ordered Hf0.75Zr0.25Pt (No. 6) / DFT (r2SCAN) / plasma frequency ωp 3.18 eV / Fermi velocity vF (rms) 3.50 ×10⁵ m/s / ρ0λ product 18.3 ×10⁻¹⁶ Ω m² / lowest Drude plasma frequency 2.87 eV / highest plasma frequency ωp in any direction 3.62 eV / figure of merit ρλ along the optimal transport axis 14.9 ×10⁻¹⁶ Ω m²
Ca2Au4InGe3 (No. 115) / DFT (r2SCAN) / interband part of Im ε(ω) at a photon energy of 0.5 eV 66 / interband part of Im ε(ω) at a photon energy of 0.75 eV 37 / interband part of Im ε(ω) at a photon energy of 1 eV 21 / interband part of Im ε(ω) at a photon energy of 1.25 eV 16 / interband part of Im ε(ω) at a photon energy of 1.5 eV 15 / interband part of Im ε(ω) at a photon energy of 2 eV 11
C6H6As2Cl4N2 (No. 2) / r²SCAN+rVV10 / bulk modulus B0 11 GPa
Sc4RuRh2 (No. 166) / DFT (r2SCAN) / interband part of Im ε(ω) at a photon energy of 0.5 eV 83 / interband part of Im ε(ω) at a photon energy of 0.75 eV 63 / interband part of Im ε(ω) at a photon energy of 1 eV 46 / interband part of Im ε(ω) at a photon energy of 1.25 eV 25 / interband part of Im ε(ω) at a photon energy of 1.5 eV 21 / interband part of Im ε(ω) at a photon energy of 2 eV 12